Calculated properties

rhombohedral ordered Sn<sub>0.5</sub>Ge<sub>0.5</sub> (11-20) (R-3m, no. 166), hydrogen-terminated film, 6.4 Å thick by DFT-PBE -> electron affinity 3.51 eV
Sc3Al2N5 (I4/mmm), (110) surface, 6.5 Å film by DFT-PBE -> electron affinity 2.62 eV
monoclinic GaAlO<sub>3</sub> (100), 11.7 Å thin film by DFT-PBE -> electron affinity 3.60 eV
rhombohedral ordered Ga<sub>0.8</sub>Al<sub>0.2</sub>P<sub>0.8</sub>As<sub>0.2</sub> (11-20) (R3m, no. 160), 7.8 Å thin film by DFT-PBEsol -> electron affinity 4.26 eV
rhombohedral ordered Mg<sub>0.2</sub>Zn<sub>0.8</sub>S (11-20) (R3m, no. 160), 5.8 Å thin film by HSEsol -> electron affinity 3.03 eV
M-type LuTaO<sub>4</sub> (010), 16.3 Å thin film by DFT-PBE -> electron affinity 3.55 eV
alpha-LiGaO2 (R-3m), (11-20) surface, 5.8 Å film by DFT-PBE -> electron affinity 3.48 eV
monoclinic ordered Mg<sub>0.5</sub>Zn<sub>0.5</sub>O (010) (C2/m, no. 12), 7.6 Å thin film by HSE06@PBE -> electron affinity 3.78 eV
Ga4Te2SeS (Pm), sheet, 1 layer by PBE+D3(BJ) (remark: doubtful) -> electron affinity 4.10 eV
Sb<sub>2</sub>S<sub>3</sub>, freestanding sheet by HSE06@PBE -> electron affinity 4.01 eV
trigonal CaGaAl<sub>2</sub>As (11-20) (P3m1, no. 156), 4.2 Å thin film by DFT (LDA) -> electron affinity 3.80 eV
ordered W<sub>0.5</sub>Mo<sub>0.5</sub>S<sub>2</sub>, freestanding sheet by TPSS -> electron affinity 4.02 eV
monoclinic AlGa<sub>5</sub>As<sub>6</sub> (010) (Cm, no. 8), 18.3 Å thin film by HSE06@PBE -> electron affinity 3.89 eV
Ga<sub>2</sub>Al<sub>2</sub>P<sub>3</sub>Cl<sub>3</sub>, thin film exposing the (100) face, about 10 Å thick, orientation given in the ordered crystal's axes, with antimony in place of the outermost phosphorus by LAK -> electron affinity 3.47 eV
monoclinic SnPtSe<sub>4</sub> (C2/c, no. 15), freestanding sheet, 1L by DFT-PBE -> electron affinity 4.47 eV
monoclinic ordered Cd<sub>0.5</sub>Zn<sub>0.5</sub>Cl<sub>2</sub> (C2/m, no. 12), freestanding sheet, 1L by PBE+D3(BJ) -> electron affinity 3.74 eV